## K2NaVF6 (space group Fm-3m)
r2SCAN+U results
volume per atom: 14.3 Å³ per atom

## F6LiMg2Na (space group Immm, no. 71)
r2SCAN results
volume per atom: 10.6 Å³ per atom

## As2CoMoO6 (space group I-42d, no. 122)
r2SCAN+U results
volume per atom: 15.2 Å³ per atom

## Co2Cs2O5 (space group R-3m, no. 166)
r2SCAN+U results
volume per atom: 23.5 Å³ per atom